Computed values

[r2SCAN+rVV10] bare (001) surface of monoclinic HfO2, etch step *Hf + *OH + HF(g) → *Hf-F + H2O(g) (HF turning OH into H2O; once the site has reacted with 1 HF), 1.06 nm² cell (remark: the surface is metastable, as it has a lower form): hafnium-fluorine distance in the transition-state geometry, for the bond that forms = 2.15 Å, oxygen-hydrogen distance in the transition-state geometry, for the bond that forms = 1.23 Å, F-H separation at the saddle point (bond broken in the reaction) = 1.15 Å, O–Hf distance at the saddle point, shorter of two bonds broken by the reaction = 2.30 Å, r‡(O-Hf), longer of two cleaved bonds = 2.30 Å, lower bound on the imaginary-mode wavenumber of the transition state = 496 cm^-1